Compound & Space group & System & Functional & Remark & Result \\
\hline
Na2CuAg3Cl6 & C2, monoclinic & - & PBEsol & - & volume per atom 25.0 A^3/atom \\
Cd2Si2Bi3Sb & C2, monoclinic & - & r2SCAN50+SOC & - & volume per atom 31.3 A^3/atom \\
NbVRu & I4mm, tetragonal & - & r2SCAN & - & volume per atom 14.9 A^3/atom \\
CoB & Pnma & +1.6% biaxial strain in the (001) plane & HSE06 & - & softest optical mode frequency at q = 0 (negative if unstable) 179.7 cm⁻¹ \\
Ti2CN & I41/amd & - & HISS & - & volume per atom 9.5 A^3/atom \\
VNbWC3 & I4mm, tetragonal & +1.5% uniaxial deformation along [100] & PBEsol & - & volume per atom 10.2 A^3/atom \\
Ti6Si2C & P4/mmm, tetragonal & - & r2SCAN & - & density of states N(E) averaged over approximately EF ± 0.2 eV 0.949 states/eV per atom \\
ZnY3N & Pm-3m, cubic & - & PBEsol & - & formation energy -0.87 eV per atom \\
SrMg2Ti2O7 & Imm2, orthorhombic & 4 GPa & r2SCAN & - & volume per atom 10.8 A^3/atom \\
ScSbO4 & P21/c & - & MACE-MPA-0 (machine-learned potential) & without LO-TO splitting & maximum zone-center phonon frequency (no LO-TO splitting) 743 cm⁻¹ \\
Rb2LaBiTe3S & Pm, monoclinic & - & CAM-B3LYP & - & calculated band-gap energy 4.57 eV \\
BeCd3S2Te2 & R3m, rhombohedral & - & r2SCAN & without LO-TO splitting & maximum zone-center phonon frequency (no LO-TO splitting) 575 cm⁻¹ \\
CdHg3Zn2Se6 & P1, triclinic & - & r2SCAN & doubtful: the gap is so narrow that the bands may be inverted & hole effective mass (harmonic mean over directions) 0.082 m₀ \\
Tl2H2I3Br & Fmm2 & - & HISS & - & calculated smallest valence-to-conduction band gap at the same k-point 2.955 eV \\
ZrTiPtSe6 & P3m1, trigonal & - & r2SCAN & - & density of states N(E) averaged over approximately EF ± 0.2 eV 0.151 states/eV per atom \\
Mg2Cd4S3Se3 & P3m1 & - & r2SCAN+D3(BJ)-ATM & - & calculated band-gap energy 1.58 eV \\